Computed values

We ran LDA on substitutional Ga on the Ge site (GaGe) in GeO6SnZn2 (No. 146) (1 in every 4 substituted) and found that its calculated largest E_g near the Fermi energy is 1.405 eV and its calculated HOMO-LUMO gap is 0.000 eV.
We ran LDA on Co substituting for Cr in CuCr2Se4 (I41/amd) (1 in 8) and found that its unit-cell edge length a is 7.106 Å, its c-axis lattice parameter is 10.04 Å, its ⟨d⟩ from the doped site to its 6 NNs is 2.365 Å and its change in cell volume per atom is -1.358 %.
We ran PBE+D3(BJ) on ordered AlSe0.5S0.5 (No. 186) and found that its lowest optical-branch frequency at the BZ center (negative for an imaginary mode) is 22.11 cm⁻¹.
When rock salt NTi is calculated with GGA-PBE, the DOS within ~0.2 eV of E_F is 0.410 states/eV per atom and the average electron speed at the Fermi level is 7.201 10⁵ m/s.
When a neutral vacant N site (VN) (next to 3 Ga and 1 In) in ordered In0.5Ga0.5N (No. 160) (28-atom supercell, referenced to the pure elements) is calculated with r2SCAN+D4, the ΔE_f is 2.97 eV.
We ran GGA-PBE on a (110)-oriented film of BaCl2 (around 10 angstroms thick, outermost barium swapped out for strontium) and found that its conduction band minimum below the vacuum level is 1.83 eV.
When a (110)-oriented Fe5Ni4Pt surface (No. 47) (8.4 Å thick film) is calculated with r²SCAN (remark: doubtful: it includes the strain energy of another functional's geometry), the surface energy per unit area is 2.16 J m⁻².
We ran GGA-PBEsol on a (010)-oriented ordered Sn0.5Si0.5O2 surface (No. 65) (9.7 Å thick film) and found that its conduction band minimum below the vacuum level is 5.71 eV.